First-principles data

At the mBEEF level, Ti2FeGa (F-43m) (on the lattice of Mn2FeGa) (remark: doubtful) shows a density of states within about 0.2 eV of the Fermi energy of 0.756 states/eV per atom, a mean Fermi velocity ⟨vF⟩ of 1.944 10⁵ m/s, a spin polarization near the Fermi level of 97.70 % and a highest spin moment of any atom of 1.567 Bohr magnetons. At the r2SCAN level, HfPd4Al3 (R-3m) shows a ΔEf of -0.8 eV/atom. At the PBEsol level, GeMn2F6 (P-31m) shows a ΔEf of -2.1 eV/atom. At the PBEsol level, LuMg2La (Fm-3m) shows a density of states within about 0.2 eV of the Fermi energy of 1.031 states/eV per atom and a mean Fermi velocity ⟨vF⟩ of 3.212 10⁵ m/s. According to PBEsol, CoNi3Al2 (Pmmm) (120° spin-spiral state) has an average nearest-neighbor distance ⟨dNN⟩ of 2.463 Å. Experiment gives ZnSe (F-43m) a band gap of 2.58 eV (298 K). At the r2SCAN level, zinc-blende ZnSe (input structure in space group R3m) shows a calculated lowest direct band-gap energy E_dir of 1.868 eV. At the LDA level, ZrNbF6 (Fm-3m) (remark: doubtful: it includes the strain energy of another functional's geometry) shows a ΔEf of -3.2 eV/atom. According to r²SCAN+D3(BJ), W3TaS2Se4Te2 (P3m1) (ordered P3m1 structure with 8% unlike-atom pairs) has a theoretical density of 8.860 g/cm3, an average nearest-neighbor distance ⟨dNN⟩ of 2.541 Å, a lattice parameter a of 3.361 Å and a unit cell dimension c of 52.42 Å. According to MN15-L, Ge3Si4C3 (Cm) (4 GPa) (remark: doubtful: the k-mesh, or the interpolation on it, may be too coarse) has a density of states within about 0.2 eV of the Fermi energy of 0.086 states/eV per atom. At the HSE06 level, ZrIr2Co (P4/mmm) (-3.6% biaxial strain parallel to (100)) shows a volume of 14 Å³/atom. According to LDA, CaCoSb2 (P4/nmm) (2 GPa) has a density of states within about 0.2 eV of the Fermi energy of 0.583 states/eV per atom, a spin polarization near the Fermi level of 7.05 %, a highest spin moment of any atom of 0.510 Bohr magnetons and an orbital moment of the most magnetic element of 0.037 Bohr magnetons. According to HSE06+D3(BJ), HfZr2S3Se3 (Cm) has a calculated lowest direct band-gap energy E_dir of 1.628 eV. At the SOGGA level, TlRhCrO6 (P312) shows a ΔEf of -1.1 eV/atom. At the HSE06+D3(BJ) level, Mo4ReS9Te (Cm) (ε_biax = -2.4% in the (001) plane, all other strains zero) shows a calculated band-gap energy of 0.0 eV. At the PBEsol level, FeCoF6 (R-3) shows a volume of 13 Å³/atom. According to r2SCAN, TaPb2 (Fddd) (+3% [010] uniaxial strain, lateral dimensions fixed) has a density of states within about 0.4 eV of the Fermi energy of 0.537 states/eV per atom, an E(ε) − E(0) of 10.86 meV/atom and a stress along the uniaxial loading direction (positive for tension) of 4.476 GPa.